Computed values

| crystal | space group | system | method | result | measured |
|---|---|---|---|---|---|
| Pb2NbO2(SeO3)2Cl | P21 | on the r2SCAN structure | PBEsol-1/2 | theoretical E_gap 3.68 eV | Pb2NbO2(SeO3)2Cl (monoclinic): band gap 3.67 eV |
| SbSeI (antimony selenide iodide) | No. 62 | - | PBEsol | ω_max(Γ) with LO-TO splitting 211 1/cm | - |